First-principles data

[r²SCAN] Co4ZnSi3 [R3], neutral Zn-on-Co antisite (next to 6 Co, 5 Si and 2 Zn), 32-atom cell, from the pure elements (remark: doubtful): E_f = 1.24 eV